Relaxed structures from a DFT study of an ordered monolayer of the thiol C18H38S (R-SH → RS* + H*, R = octadecyl, H* on a surface anion) on bare monoclinic ZrO2(001)

They can include metastable forms, forms that only their symmetry keeps from distorting, and reference structures, such as a clean host or a free molecule. Many lattices were held, and may come from another functional. Learned potentials proposed many of the starting structures, and made any amorphous part.

A slab (36 C, 76 H, 48 O, 2 S and 24 Zr atoms), relaxed in rev-vdW-DF2 with the first 18 atoms held:
186
Lattice="-10.2553 5.2321 0 -5.1277 -5.2321 0 0 0 54" pbc="T T F"
O -11.315 -1.499 1
O -6.187 -1.498 1
O -11.315 3.734 1
O -14.069 1.067 1.239
O -8.942 1.067 1.239
O -3.814 1.067 1.239
Zr -12.556 -0.231 1.896
Zr -7.429 -0.231 1.896
Zr -2.301 -0.231 1.896
Zr -5.007 -2.806 2.085
Zr -10.134 2.426 2.085
Zr -5.007 2.426 2.085
O -8.705 -1.506 2.686
O -3.577 -1.506 2.686
O -8.705 3.726 2.686
O -6.558 -3.93 2.989
O -11.686 1.302 2.989
O -6.558 1.302 2.989
O -6.286 -1.253 3.595
O -11.41 -1.236 3.593
O -11.414 3.982 3.615
O -4.194 -3.664 3.994
O -9.336 1.586 4.005
O -4.198 1.584 3.981
Zr -7.747 -2.407 4.497
Zr -2.608 -2.424 4.515
Zr -7.736 2.821 4.502
Zr -5.428 -5.024 4.842
Zr -10.583 0.222 4.85
Zr -5.434 0.215 4.813
O -3.867 -1.059 5.325
O -8.998 -1.034 5.341
O -9.008 4.158 5.369
O -6.997 1.286 5.748
O -7.001 -3.941 5.75
O -12.149 1.286 5.792
O -11.725 -1.369 6.176
O -6.611 -1.376 6.212
O -1.482 -1.381 6.26
O -4.632 -4.233 6.725
O -4.606 1.001 6.661
O -9.763 1.036 6.756
Zr -3.032 -0.255 7.149
Zr -8.124 -0.22 7.148
Zr -13.257 -0.258 7.166
Zr -5.909 -2.864 7.502
Zr -5.795 2.412 7.518
Zr -10.976 2.421 7.621
O -4.303 -1.629 7.983
O -9.377 -1.538 8.016
O -9.426 3.692 8.108
O -7.433 -3.948 8.371
O -7.387 1.306 8.394
O -12.544 1.266 8.5
O -12.058 -1.31 8.76
O -7.008 -1.266 8.942
O -1.932 -1.278 8.965
O -4.975 1.63 9.368
O -5.07 -3.687 9.499
O -10.16 1.663 9.575
Zr -3.54 -2.395 9.829
Zr -8.359 2.629 9.784
Zr -8.678 -2.224 9.98
Zr -6.118 0.144 10.204
Zr -11.516 0.17 10.162
Zr -1.418 0.365 10.162
O -4.437 -0.941 10.728
O -10.07 -0.992 10.751
O -13.294 -0.827 10.946
O -7.809 -3.753 11.011
O -7.247 1.596 11.007
O -12.547 1.789 11.227
H -13.894 -0.588 11.694
H -12.045 2.433 11.806
S -7.307 -1.177 12.173
H -8.896 0.604 12.186
S -11.008 4.311 12.302
H -3.509 0.18 12.829
C -8.429 0.013 12.982
H -10.995 0.748 13.058
H -9.967 -1.48 13.351
H -6.41 -4.151 13.561
H -7.803 0.702 13.565
C -1.548 0.021 13.696
C -9.524 -0.599 13.849
C -3.061 -0.137 13.783
H -3.328 -1.199 13.925
H -5.472 1.295 13.934
H -13.195 1.444 14.013
C -10.591 0.478 14.056
H -10.109 1.403 14.426
H -12.26 -0.793 14.609
H -1.05 -0.348 14.609
H -9.116 -0.941 14.819
H -8.344 -3.498 14.862
H -5.604 -0.21 14.851
C -3.64 0.713 14.922
C -5.169 0.808 14.883
C -11.763 0.131 14.965
C -12.774 1.277 15.025
H -5.065 -2.823 15.073
H -7.568 2.225 15.075
H -12.241 2.212 15.291
H -14.459 0.129 15.748
H -3.319 0.301 15.9
H -11.389 -0.089 15.984
H -7.73 0.703 15.962
C -13.913 1.055 16.015
C -7.281 1.713 16.015
C -4.636 -3.005 16.079
C -5.757 1.584 16.065
H -5.305 2.594 16.103
H -9.673 3.097 16.133
H -7.183 -1.872 16.166
H -4.083 -2.083 16.346
H -6.316 -4.148 16.819
H -13.49 0.878 17.024
H -5.465 1.084 17.01
H -9.867 1.591 17.04
C -5.765 -3.224 17.082
C -9.416 2.601 17.091
C -6.749 -2.059 17.168
H -1.569 -1.227 17.174
C -7.894 2.471 17.192
H -9.297 -0.942 17.279
H -7.445 3.48 17.258
H -6.202 -1.136 17.442
H -8.418 -3.226 17.897
H -5.329 -3.407 18.084
H -7.633 1.958 18.139
H -12.022 2.504 18.088
C -11.568 3.512 18.134
C -7.873 -2.303 18.174
C -10.048 3.38 18.244
C -8.864 -1.145 18.279
H -3.728 -0.307 18.251
H -9.596 4.389 18.297
H -11.413 -0.037 18.381
H -8.322 -0.224 18.568
H -10.535 -2.324 18.984
H -7.434 -2.497 19.173
H -3.906 -1.816 19.157
C -3.455 -0.805 19.202
H -9.795 2.884 19.202
C -9.994 -1.403 19.274
C -1.934 -0.933 19.289
H -1.483 0.077 19.328
C -10.983 -0.244 19.381
H -5.888 0.572 19.378
H -13.523 0.883 19.476
H -10.438 0.675 19.671
H -7.543 3.826 20.076
H -1.666 -1.422 20.246
H -9.56 -1.607 20.273
H -6.021 -0.949 20.271
C -5.587 0.069 20.319
C -12.119 -0.493 20.372
C -4.063 -0.031 20.373
H -3.629 0.987 20.406
H -5.372 -3.436 20.52
C -13.094 0.679 20.477
H -8.013 1.413 20.505
H -12.536 1.593 20.76
H -9.651 4.762 21.205
H -3.765 -0.517 21.323
H -11.692 -0.707 21.372
H -8.152 -0.09 21.425
C -4.958 -3.608 21.532
C -14.231 0.454 21.473
C -6.189 0.821 21.507
C -7.713 0.926 21.454
H -5.755 1.838 21.553
H -10.158 2.295 21.618
H -4.406 -2.686 21.794
H -1.552 0.507 22.269
H -5.889 0.317 22.446
C -6.102 -3.821 22.521
H -6.8 -2.968 22.523
H -13.806 0.279 22.481
H -10.305 0.807 22.581
C -8.315 1.705 22.625
C -9.839 1.806 22.554
H -7.877 2.719 22.647
H -10.25 2.391 23.392
H -5.721 -3.943 23.548
H -8.017 1.22 23.573
